First-principles data

| Crystal | Symmetry | Theory | Result |
|---|---|---|---|
| KCuInCl6 | C2 | r²SCAN+rVV10 | μ_0M_s 0.048 T |
| Fe3Pd6Pt | P2_1/m | DFT-r2SCAN | μ_0M_s 0.99 T; spin polarisation at the Fermi level -50 % |
| Rb2K3TeO6 | C2/m | DFT-r2SCAN | μ_0M_s 0.052 T; spin polarisation at the Fermi level -100 % |
| Ba6RuAu | R-3 | DFT-r2SCAN | μ_0M_s 0.031 T; spin polarisation at the Fermi level -4 % |